Computed values

When F-43m AlSb containing 2.7×10²⁰ cm⁻³ of Ge_Al defects (1.56% of Al sites) (periodic array of neutral dopants, at the undoped r2SCAN+rVV10 lattice, no spin-orbit coupling) is calculated with r2SCAN (remark: not checked against measurements), the EV(doped) − EV(undoped) with the host cores aligned is -0.008 eV, the valence-band-edge spectral weight after doping is 100 %, the VBM weight on Ge is 0.3 %, the change in CBM energy due to doping, with the host atom cores as reference is 0.009 eV, the CBM spectral weight is 93 % and the Ge character of the CBM is 2.0 %. We ran TASK on r2SCAN geometries on F-43m GaAs containing 6.9×10²⁰ cm⁻³ of Hf_Ga defects (3.12% of Ga sites) (periodic array of neutral dopants, at the undoped r2SCAN lattice, no spin-orbit coupling) (remark: not checked against measurements) and found that its EV(doped) − EV(undoped) with the host cores aligned is -0.102 eV, its valence-band-edge spectral weight after doping is 95 %, its VBM weight on Hf is 2.6 %, its VB edge exchange splitting (minority spin minus majority spin) is 0.016 eV, its change in CBM energy due to doping, with the host atom cores as reference is 0.026 eV and its CBM spectral weight is 89 %. When GaAs (F-43m) with F on 3.12% of the As sites (6.9×10²⁰ cm⁻³) (periodic array of neutral dopants, at the undoped r2SCAN lattice, site symmetry mm2, no spin-orbit coupling) is calculated with TASK on r2SCAN geometries (remark: not checked against measurements), the EV(doped) − EV(undoped) with the host cores aligned is -0.081 eV, the valence-band-edge spectral weight after doping is 87 %, the VBM weight on F is 0.3 %, the change in CBM energy due to doping, with the host atom cores as reference is 0.081 eV, the CBM spectral weight is 81 % and the F character of the CBM is 0.1 %. When F-43m AlSb containing 2.7×10²⁰ cm⁻³ of Si_Al defects (1.56% of Al sites) (periodic array of neutral dopants, at the undoped r2SCAN+rVV10 lattice, no spin-orbit coupling) is calculated with r2SCAN (remark: not checked against measurements), the EV(doped) − EV(undoped) with the host cores aligned is -0.011 eV, the valence-band-edge spectral weight after doping is 100 % and the VBM weight on Si is 0.1 %. When Ti-doped 4H-SiC (P6₃mc, 3.0×10²¹ cm⁻³, 6.25% of Si sites substituted) (periodic array of neutral dopants, site beside 4 C (quasi-cubic), at the undoped r2SCAN lattice, site symmetry 3m, no spin-orbit coupling) is calculated with HSE06 on r2SCAN geometries (remark: not checked against measurements; another form is close in energy, and other methods may prefer it), the EV(doped) − EV(undoped) with the host cores aligned is -0.143 eV, the valence-band-edge spectral weight after doping is 86 %, the VBM weight on Ti is 1.0 %, the change in CBM energy due to doping, with the host atom cores as reference is -0.048 eV, the CBM spectral weight is 85 % and the Ti character of the CBM is 19 %. When bulk Ge (Fd-3m) containing S_Ge defects at a site fraction of 1.56% (6.8×10²⁰ cm⁻³) (periodic array of neutral dopants, at the undoped r2SCAN lattice, no spin-orbit coupling, conduction band edge taken at L) is calculated with TASK on r2SCAN geometries (remark: not checked against measurements; its carriers are neither clearly free nor bound), the EV(doped) − EV(undoped) with the host cores aligned is -0.122 eV, the valence-band-edge spectral weight after doping is 95 %, the VBM weight on S is 1.8 %, the change in CBM energy due to doping, with the host atom cores as reference is -0.143 eV, the CBM spectral weight is 92 % and the S character of the CBM is 2.3 %. When β-Ga2O3 (C2/m) with Lu on 1.67% of the Ga sites (6.3×10²⁰ cm⁻³) (periodic array of neutral dopants, site beside 6 O, at the undoped r2SCAN lattice, no spin-orbit coupling) is calculated with r2SCAN (remark: not checked against measurements), the EV(doped) − EV(undoped) with the host cores aligned is -0.008 eV, the valence-band-edge spectral weight after doping is 99 %, the VBM weight on Lu is 0.1 %, the change in CBM energy due to doping, with the host atom cores as reference is 0.056 eV, the CBM spectral weight is 98 % and the Lu character of the CBM is 0.5 %. When F-43m InSb containing 4.5×10²⁰ cm⁻³ of Ga_In defects (3.12% of In sites) (periodic array of neutral dopants, at the undoped r2SCAN+rVV10 lattice, no spin-orbit coupling) is calculated with TASK on r2SCAN geometries (remark: not checked against measurements), the EV(doped) − EV(undoped) with the host cores aligned is -0.007 eV, the valence-band-edge spectral weight after doping is 100 %, the VBM weight on Ga is 0.4 %, the change in CBM energy due to doping, with the host atom cores as reference is -0.049 eV, the CBM spectral weight is 99 % and the Ga character of the CBM is 2.8 %.